| crystal | symmetry | method | result |
|---|---|---|---|
| Ba2TbReO6 | Fm-3m | DFT-r2SCAN | perceptual lightness L* 37; CIELAB a* -4; yellowness (b*) -12; chroma (C*_ab) 12 |
| Sc6NiRh5 | Immm | DFT-r2SCAN | scandium 3d density of states at the Fermi energy per eV per scandium atom 0.35; nickel 3d density of states at the Fermi energy per eV per nickel atom 0.78; rhodium 4d density of states at the Fermi energy per eV per rhodium atom 0.35 |
| Ra2YRuO6 | Fm-3m | DFT-r2SCAN | volume 15 Å3/atom |
| La3TiSe6 | Cmc21 | r²SCAN+rVV10 | V_zz(Ti) 5.46 ×10²¹ V/m²; EFG asymmetry (Ti) 0.56; Ti NQCC (absolute value) 32.6 MHz; highest ν_NQR(Ti) 6.76 MHz |
| Cs5Au2Po | I4/mcm | DFT-r2SCAN | nearest-neighbour spacing d(Au–Au) 2.88 angstrom; Cs–Au nearest-neighbor distance 3.72 angstrom; Cs–Po nearest-neighbor distance 4.00 angstrom |
| V3Cr2Ni | P4/mmm | DFT-r2SCAN | Bader partial charge averaged over V sites 0.62 e; Bader partial charge averaged over Cr sites -0.41 e; Bader partial charge averaged over Ni sites -1.04 e |
| La3Au8Ga3 | C2/m | DFT-r2SCAN | 5d orbital population per La atom (occupied states) 2.2; DOS-weighted average of E − E_F over occupied La 5d states -2.97 eV; 4f orbital population per La atom (occupied states) 0.2; DOS-weighted average of E − E_F over occupied La 4f states -2.40 eV; 5d orbital population per Au atom (occupied states) 9.6; DOS-weighted average of E − E_F over occupied Au 5d states -4.85 eV |
| W3Mo4Cr | P4/mmm | DFT-r2SCAN | unscreened Drude ħω_p 6.36 eV; smallest principal value of unscreened ħω_p 5.95 eV; lowest plasmon energy 15.63 eV; solar absorptance of an opaque sample 36 %; luminous transmittance of a 10 nm thick film 15 %; hyperbolic bandwidth 0.00 eV |
| YScSe3 | Pnma | DFT-r2SCAN | volume 24 Å3/atom |
| MnPd2Sn4 | R-3m | DFT-r2SCAN | maximum ρλ over the transport axes 37.0 ×10⁻¹⁶ Ω m² |
| CaIrSn5 | P4/mmm | DFT-r2SCAN | Bader partial charge averaged over Ca sites 1.36 e; Bader partial charge averaged over Ir sites -1.26 e; Bader partial charge averaged over Sn sites -0.02 e |
| LaAl2CmO6 | Imm2 | r²SCAN shifted to the HSE06 gap | n_∞ 2.04; ε_∞ 4.15; n(589 nm) 2.07; long-wavelength refractive-index anisotropy 0.027; optical birefringence at 589 nm 0.028; Abbe value 47 |
| PuI4 | P-1 | r²SCAN+rVV10 | magnetization M 0.0 μB/atom |
| La2Rh2Sb | Immm | DFT-r2SCAN | mean imaginary part of the interband dielectric function from 800 to 2500 nm 19 |
| AuTiF6 | P-1 | r²SCAN+U+rVV10 | formation energy -2.6 eV/atom |
| CaZn2Ga4 | C2/m | DFT-r2SCAN | 3d orbital population per Zn atom (occupied states) 10; DOS-weighted average of E − E_F over occupied Zn 3d states -7.74 eV; 4s orbital population per Ga atom (occupied states) 1.2; DOS-weighted average of E − E_F over occupied Ga 4s states -6.58 eV; 4p orbital population per Ga atom (occupied states) 2.5; DOS-weighted average of E − E_F over occupied Ga 4p states -3.39 eV |